Calculated properties

Within MACE-MPA-0 (machine-learned potential), the cobalt aluminum silicide CoAlSi [F-43m] is found to have a Hill shear modulus of 47.75 GPa, a Young's modulus (Voigt–Reuss–Hill average) of 128.2 GPa, a second-order elastic constant C11 of 166.8 GPa, a second-order elastic constant C12 of 119.2 GPa, a second-order elastic constant C44 of 75.89 GPa and a Poisson's ratio (Hill) of 0.342. Within PET-OMAD-S (machine-learned potential), IrCu5 [R32] is found to have a Hill shear modulus of 55.73 GPa, a Young's modulus (Voigt–Reuss–Hill average) of 151.8 GPa, a second-order elastic constant C11 of 269.5 GPa, a second-order elastic constant C12 of 166.3 GPa, a second-order elastic constant C13 of 118.7 GPa and a second-order elastic constant C33 of 306.6 GPa. the magnesium scandium oxide MgSc2O [R-3m] was studied in MACE-MPA-0 (machine-learned potential), where its Hill shear modulus equals 49.14 GPa, its Young's modulus (Voigt–Reuss–Hill average) equals 122.3 GPa, its second-order elastic constant C11 equals 193.5 GPa, its second-order elastic constant C12 equals 59.99 GPa, its second-order elastic constant C13 equals 32.76 GPa and its second-order elastic constant C33 equals 112.9 GPa. Within MACE-MPA-0 (machine-learned potential), Sc3Rh2Ag intermetallic [P4/mmm] is found to have a Hill shear modulus of 38.73 GPa, a Young's modulus (Voigt–Reuss–Hill average) of 102.7 GPa, a second-order elastic constant C11 of 148.2 GPa, a second-order elastic constant C12 of 77.00 GPa, a second-order elastic constant C13 of 76.57 GPa and a second-order elastic constant C33 of 132.6 GPa. the indium gallium aluminum antimonide In2GaAlSb4 [Amm2] was studied in PBEsol, where its Hill shear modulus equals 23.92 GPa, its Young's modulus (Voigt–Reuss–Hill average) equals 61.34 GPa, its frequency of the highest optical mode at Γ in the computed cell equals 298.0 cm-1, its energy relative to the composition-weighted average of In3AlSb4 and Ga3AlSb4 in their Amm2 forms equals 5.019 meV/atom, its Poisson's ratio (Hill) equals 0.282 and its theoretical Vickers hardness (Hv, empirical model) equals 3.612 GPa. Within PET-MAD-S 1.6 (machine-learned potential), the strontium lanthanum silver fluoride Sr2LaAgF8 [I4/mmm] is found to have a Hill shear modulus of 29.13 GPa, a Young's modulus (Voigt–Reuss–Hill average) of 77.00 GPa, a second-order elastic constant C11 of 108.5 GPa, a second-order elastic constant C12 of 51.15 GPa, a second-order elastic constant C13 of 51.68 GPa and a second-order elastic constant C33 of 123.5 GPa. Within PET-OMAD-S (machine-learned potential), AgCuZnSiS4 [I-4] is found to have a Hill shear modulus of 27.90 GPa, a Young's modulus (Voigt–Reuss–Hill average) of 75.01 GPa, a second-order elastic constant C11 of 102.3 GPa, a second-order elastic constant C12 of 67.16 GPa, a second-order elastic constant C13 of 68.95 GPa and a second-order elastic constant C33 of 107.5 GPa. MgHf3As4 [Pm-3m] was studied in MACE-MPA-0 (machine-learned potential), where its Hill shear modulus equals 63.21 GPa, its Young's modulus (Voigt–Reuss–Hill average) equals 158.8 GPa, its second-order elastic constant C11 equals 251.8 GPa, its second-order elastic constant C12 equals 37.03 GPa, its second-order elastic constant C44 equals 43.67 GPa and its Poisson's ratio (Hill) equals 0.256. Mg2TiCd intermetallic [P4/mmm] was studied in MACE-MPA-0 (machine-learned potential) (remark: not the ground state), where its Hill shear modulus equals 33.19 GPa, its Young's modulus (Voigt–Reuss–Hill average) equals 84.17 GPa, its second-order elastic constant C11 equals 78.78 GPa, its second-order elastic constant C12 equals 54.29 GPa, its second-order elastic constant C13 equals 47.17 GPa and its second-order elastic constant C33 equals 89.37 GPa. HgZnSe2 [P-4m2] was studied in PET-MAD-S 1.6+D3(BJ) (machine-learned potential), where its Hill shear modulus equals 20.18 GPa, its Young's modulus (Voigt–Reuss–Hill average) equals 54.06 GPa, its second-order elastic constant C11 equals 87.16 GPa, its second-order elastic constant C12 equals 30.63 GPa, its second-order elastic constant C13 equals 48.62 GPa and its second-order elastic constant C33 equals 76.32 GPa. Within PET-OMAD-S (machine-learned potential), LiTiRhGe [F-43m] is found to have a Hill shear modulus of 62.83 GPa, a Young's modulus (Voigt–Reuss–Hill average) of 164.7 GPa, a second-order elastic constant C11 of 184.7 GPa, a second-order elastic constant C12 of 125.1 GPa, a second-order elastic constant C44 of 103.0 GPa and a Poisson's ratio (Hill) of 0.311. Al3InP2AsSb [P1] was studied in PET-OMat-S (machine-learned potential), where its Hill shear modulus equals 35.33 GPa, its Young's modulus (Voigt–Reuss–Hill average) equals 89.35 GPa, its frequency of the highest optical mode at Γ in the computed cell equals 410.5 cm-1, its energy relative to the composition-weighted average of In4P2AsSb and Al4P2AsSb in their I-4 forms equals 2.708 meV/atom, its Poisson's ratio (Hill) equals 0.264 and its theoretical Vickers hardness (Hv, empirical model) equals 5.336 GPa.